strontium hexafluorogermanate (SrGeF6) (space group Fm-3m) by HISS => theoretical lowest direct band-gap energy E_dir 9.900 eV
SrNiF6 (11-20) surface (space group R-3m), slab thickness = 10.7 Å by r2SCAN-L => theoretical lowest direct band-gap energy E_dir 1.465 eV
zinc tungstate (ZnWO4), (001)-oriented film, ~8 Å thick ({101} of the parent tetragonal lattice), outermost O replaced by S by GAM => theoretical lowest direct band-gap energy E_dir 1.377 eV
KLi2Sb (space group Pmmn) by HISS+SOC => theoretical lowest direct band-gap energy E_dir 1.671 eV, hole effective mass (harmonic mean over directions) 0.385 m_e
KCl2 (space group C2/m) by HSE12 => theoretical lowest direct band-gap energy E_dir 4.774 eV
aragonite calcium carbonate (001) surface, slab thickness = 4.0 Å by HISS => theoretical lowest direct band-gap energy E_dir 6.279 eV
PbTiO3 (space group C2/m) by r2SCAN => theoretical lowest direct band-gap energy E_dir 2.894 eV
Hf2Zr3S7Se3 (space group Cm), 2D form, 2 ML by rVV10 => theoretical lowest direct band-gap energy E_dir 0.774 eV
BaSrTe2 (space group R3m), (11-20) surface, 4.7 Å film by PBEsol => theoretical lowest direct band-gap energy E_dir 1.889 eV
LaH2Cl (space group R-3m), sheet, 1 layer by HSE06+D3 => theoretical lowest direct band-gap energy E_dir 3.544 eV
Al2PSb (11-20) surface (space group R3m), slab thickness = 4.1 Å by HSE06 => theoretical lowest direct band-gap energy E_dir 2.468 eV
InSbGeTe4 (space group R3m), 2D form, layer count 1 by HSE06 => theoretical lowest direct band-gap energy E_dir 1.156 eV
Rb2HgGeSe4 (space group I-4), (100) surface, 11.6 Å film by N12-SX => theoretical lowest direct band-gap energy E_dir 2.204 eV
In5NP3As (space group Cm), (010) surface, 8.1 Å film by LDA => theoretical lowest direct band-gap energy E_dir 0.973 eV
Pb4SSe2Te (11-20) surface (space group R3m), slab thickness = 8.7 Å by HSE06 => theoretical lowest direct band-gap energy E_dir 1.834 eV
Pb5SSe3Te (100) surface (space group I4mm), slab thickness = 8.7 Å by PBEsol => theoretical lowest direct band-gap energy E_dir 0.893 eV
Sr2CaO3 (10-10) surface (space group P-3m1), slab thickness = 9.2 Å by HSE06 => theoretical lowest direct band-gap energy E_dir 2.343 eV
CdHg2SeO6 (001) surface (space group P-1), slab thickness = 13.9 Å by HSEsol => theoretical lowest direct band-gap energy E_dir 2.814 eV
SnO2 (space group P-3m1) by HSE06@PBE => theoretical lowest direct band-gap energy E_dir 3.590 eV [observed: SnO2 (rutile, P42/mnm): band gap 3.7 eV]
CaPbO3 (space group Pnma), (001) surface, 8.5 Å film by HISS => theoretical lowest direct band-gap energy E_dir 2.100 eV
MgPbSe2 (space group R3m), (11-20) surface, 10.0 Å film by HSE06 => theoretical lowest direct band-gap energy E_dir 2.497 eV
RbSbTe2 (11-20) surface (space group R3m), slab thickness = 8.9 Å by GW (G₀W₀@PBEsol) => theoretical lowest direct band-gap energy E_dir 2.400 eV
MgHg2Te3 (space group Imm2), (010) surface, 13.8 Å film by HLE16 => theoretical lowest direct band-gap energy E_dir 1.407 eV
magnesium ditelluride (MgTe2) (space group Pnnm), (010)-oriented surface, slab thickness = 17.6 Å by HISS+SOC => theoretical lowest direct band-gap energy E_dir 1.647 eV
CoPSe (space group P213), (001) surface, 8.3 Å film by r2SCAN => theoretical lowest direct band-gap energy E_dir 0.356 eV
Mg2Cd3Se2Te3 (space group I-4m2) by r2SCAN => theoretical lowest direct band-gap energy E_dir 1.629 eV
Na3LiWO5 (010) surface (space group P-1), slab thickness = 11.4 Å by r2SCAN+D3(BJ) => theoretical lowest direct band-gap energy E_dir 3.715 eV
AgPb2ClBr4 (100) surface (space group C2/m), slab thickness = 5.9 Å by HSE06 => theoretical lowest direct band-gap energy E_dir 3.046 eV
K2AuAgO4 (space group Amm2) by HSEsol => theoretical lowest direct band-gap energy E_dir 2.827 eV
MgCuInTe3 (010) surface (space group Cm), slab thickness = 6.6 Å by HSE06 => theoretical lowest direct band-gap energy E_dir 1.707 eV
germanium telluride (GeTe) (space group P212121), 2D form, layer count 1 by HLE17 => theoretical lowest direct band-gap energy E_dir 1.543 eV
scheelite-type strontium tungstate (101) surface, slab thickness = 9.8 Å by HSE06 => theoretical lowest direct band-gap energy E_dir 6.072 eV